Computed values

With LDA on r2SCAN+rVV10 geometries, we obtain for a free-standing HfO2 slab (parent phase: polar orthorhombic Pca21, orientation: (001), cation layers: 6) (polar axis c, 1×2 cell, with 2 × (OH⁻ added on the positive face and H⁺ added on the negative face), doped with 1 Ce for Hf per 52 Å² cell, dopants in the outermost cation layer at the polarization's negative face) (remark: the same calculation in r2SCAN+rVV10 missed its lab check; includes a lasting rearrangement of the host with the dopants in the middle) a segregation energy from the film's middle (negative if favorable) of -0.966 eV per Ce. With optB88-vdW//r2SCAN+rVV10, we obtain for the reaction Mo(C6H6)2 → C12H11Mo* + H* (by C-H scission) at a full inhibitor layer of aniline (bound by aniline → C6H6N* + ½ H2; 2.6 per nm²), less one molecule per cell, on clean Mo(110) (1.54 nm² cell) (remark: not checked against measurements; a structure isn't fully relaxed) a ΔETS (vs. separated reactants) of -0.90 eV, a ΔETS, inhibited minus uninhibited surface, each at its best site of 1.73 eV and a reaction energy to the adsorbed products, relative to the separated reactants of -1.92 eV. With DFT (r2SCAN), we obtain for gallium monoarsenide [#216] (in uniaxial strain normal to (111), lateral lattice held) (remark: not checked against measurements; approximate; only a few wavevectors were tested) a σ_true at first loss of stability (elastic instability) of 12.7 GPa and a tensile ε_eng at instability onset of 14.3 %. With r2SCAN+rVV10, we obtain for an inhibitor layer of 1-hexyne (bound by BuCCH → C6H9* + ½ H2) on pristine (100) surface of TiN (1.78 nm² cell) (remark: this method missed its lab check on layers' densities and losses; its electronic state is in doubt) a ΔE per molecule added, θ = 0 → 0.6 nm⁻² of -0.82 eV, a ΔE per molecule added, θ = 0.6 → 1.1 nm⁻² of -0.93 eV, a ΔE per molecule added, θ = 1.1 → 1.7 nm⁻² of -0.89 eV, a ΔE per molecule added, θ = 1.7 → 2.2 nm⁻² of -0.99 eV, a ΔE per molecule added, θ = 2.2 → 3.4 nm⁻² of -0.88 eV and a ΔE per molecule added, θ = 3.4 → 3.9 nm⁻² of -0.40 eV. Calculations on an O atom (neighbours Ga at 1.88 Å (which has 4 O), Zn at 2.02 Å (4 O), Zn at 2.18 Å (6 O), In at 2.23 Å (5 O); 3.04 Å from the defect) at an O vacancy (charge +1; the missing O was bonded to 2 In and 1 Ga; nearest metals In at 2.0 Å, Ga at 2.0 Å, In at 2.7 Å, Ga at 2.9 Å and Zn at 3.3 Å) in low-density amorphous InGaZnO4 (5.53 g/cm³) with DFT (r2SCAN) (remark: not checked against measurements; a learned potential made the glass; this form is never the stable one in HSE06) yield a ¹⁷O isotropic hfcc of -36.0 MHz, an oxygen-17 principal hyperfine parameter A of smallest magnitude of -19.5 MHz, a ¹⁷O hyperfine tensor eigenvalue of second-largest magnitude of -19.6 MHz and a principal ¹⁷O hyperfine coupling constant of largest magnitude of -69.0 MHz. Calculations on interstitial iron in sapphire (aluminum(III) oxide) (charge +3, spin 1/2, about Ci symmetry, nucleus: Al with 6 O at 1.80 to 2.10 Å, 2.85 Å from the atom with the most spin, mean of 2 alike, the higher in isotropic coupling's size of 2 such) with r2SCAN on HSE06 geometries (remark: the isotropic part lacks core polarization) yield an isotropic component of the aluminum-27 hyperfine interaction of 7.76 MHz and an axial part b of the aluminum-27 hyperfine interaction (A∥ = A_iso + 2b) of 1.28 MHz. With LC-ωPBE-D3(BJ)/SMD//B3LYP-D4 with no outer waters, we obtain for the aqueous conversion of [Al(HO2)3(H2O)3] (octahedral, singlet, ligand bound by 3 O, protonated at O ×3) to [Al(HO2)2(H2O2)(OH)(H2O)2] (octahedral, singlet, ligand bound by 2 O and 1 OH, protonated at O ×3 and coordinated O) (balanced by liquid water; ligand, in any protonation state: peroxide) (remark: not checked against measurements) a ΔG° at 25 °C of 0.7 kJ/mol. With DFT (r2SCAN), we obtain for an In atom (bonded to 5 O; 3.47 Å from the defect) at an O vacancy (charge +2; the missing O was bonded to 2 In and 2 Zn; nearest metals In at 2.2 Å, Zn at 2.3 Å, Zn at 2.4 Å, In at 2.5 Å and In at 3.4 Å) in amorphous In-Ga-Zn oxide (In:Ga:Zn = 4:2:3) (remark: such values missed their lab check, which had only other elements; a learned potential made the glass) a ¹¹⁵In nuclear quadrupole coupling constant (C_Q) of -140 MHz and a quadrupole asymmetry parameter η of 0.59. With PBEsol ΔSCF on r2SCAN+rVV10 geometries, we obtain for a Si atom (in C3H8ClOSi; bonded to O, C and Cl, and to O of the surface) of the adsorbed product of the step O-Si(nPr)Cl2* + H2O → O-Si(nPr)Cl(OH)* + HCl (earlier: Si(nPr)Cl3 binds at O-H and loses Cl as HCl) on amorphous SiO2 with 4.1 OH per nm² (coverage 0.69 per nm²) (remark: not checked against measurements; one small patch, and a learned potential made the glass; the surface is metastable, as it has a lower form; the product may have lower forms) a core-level Si 2p3/2 binding-energy shift (relative to Si bonded to C and 3 Cl in gaseous Si(nPr)Cl3) of -0.86 eV. Calculations on the model's 68 O atoms bonded to two Si in the amorphous SiO2 in a stack of nitrided SiO2 on Si0.75Ge0.25(110) strained to Si with PBEsol on HSE06 geometries (remark: atoms' shifts narrowly missed their lab check; one small model of the interface) yield a mean initial-state ΔBE(O 1s) relative to the a-SiO2 interior average of 0.01 eV, a minimum initial-state ΔBE(O 1s) vs. mean line in the a-SiO2 interior of -0.35 eV and a max. initial-state O 1s BE shift (vs. mean BE inside the a-SiO2) of 0.46 eV. With ωB97M-V//ωB97X-D3(BJ), we obtain for the gas-phase dissociation Mo(MeCp)(CO)2(NO)⁻ → Mo(MeCp)(CO)2⁻ + NO (remark: not checked against measurements) a dissociation energy at 0 K of 2.47 eV. With r2SCAN-D4//ωB97X-D3(BJ), we obtain for the gas-phase dissociative electron attachment e⁻ + TaCl4(OiPr) → TaCl3(OiPr) + Cl⁻ (remark: not checked against measurements) a 0 K thermochemical limit for the reaction of 0.46 eV.